DFT results

gaseous Zn(CH2SiMe3)Cl, name: chloro(trimethylsilylmethyl)zinc by ωB97M-V//ωB97X-D3(BJ) => C 2p character of the orbital vacated on vertical ionization 72 %, Cl 3p character of the orbital vacated on vertical ionization 8 %, Zn 4s character of the orbital vacated on vertical ionization 7 %, Si 3p character of the orbital vacated on vertical ionization 6 %, rms radius of the orbital vacated by ionization without geometry relaxation 2.2 angstrom
gaseous CH4, name: methane by ωB97M-V//ωB97X-D3(BJ) => C 2p character of the orbital vacated on vertical ionization 57 %, H 1s character of the orbital vacated on vertical ionization 39 %, contribution from outside the free atoms' occupied shells to the orbital emptied by vertical ionisation 4 %, rms radius of the orbital vacated by ionization without geometry relaxation 1.2 angstrom
gaseous AlMe3(OH2), name: aquatrimethylaluminium by ωB97M-V//ωB97X-D3(BJ) => C 2p character of the orbital vacated on vertical ionization 77 %, Al 3p character of the orbital vacated on vertical ionization 8 %, H 1s character of the orbital vacated on vertical ionization 6 %, C 2s character of the orbital vacated on vertical ionization 5 %, rms radius of the orbital vacated by ionization without geometry relaxation 1.9 angstrom
gaseous AlF3(py), name: trifluoro(pyridine)aluminium by ωB97M-V//ωB97X-D3(BJ) => C 2p character of the orbital vacated on vertical ionization 97 %, rms radius of the orbital vacated by ionization without geometry relaxation 1.7 angstrom
gaseous PdMe, name: methylpalladium by ωB97M-V//ωB97X-D3(BJ) => C 2p character of the orbital vacated on vertical ionization 44 %, Pd 4d character of the orbital vacated on vertical ionization 34 %, Pd 5s character of the orbital vacated on vertical ionization 11 %, contribution from outside the free atoms' occupied shells to the orbital emptied by vertical ionisation 9 %, rms radius of the orbital vacated by ionization without geometry relaxation 1.6 angstrom
gaseous GaEtCl2, name: dichloro(ethyl)gallium by ωB97M-V//ωB97X-D3(BJ) => C 2p character of the orbital vacated on vertical ionization 44 %, Cl 3p character of the orbital vacated on vertical ionization 38 %, H 1s character of the orbital vacated on vertical ionization 9 %, rms radius of the orbital vacated by ionization without geometry relaxation 2.2 angstrom
gaseous LaMe3, name: trimethyllanthanum by ωB97M-V//ωB97X-D3(BJ) => C 2p character of the orbital vacated on vertical ionization 70 %, La 5d character of the orbital vacated on vertical ionization 14 %, C 2s character of the orbital vacated on vertical ionization 5 %, rms radius of the orbital vacated by ionization without geometry relaxation 1.6 angstrom
gaseous TiMeCl3, name: trichloro(methyl)titanium by ωB97M-V//ωB97X-D3(BJ) => C 2p character of the orbital vacated on vertical ionization 61 %, Ti 3d character of the orbital vacated on vertical ionization 26 %, H 1s character of the orbital vacated on vertical ionization 4 %, rms radius of the orbital vacated by ionization without geometry relaxation 1.3 angstrom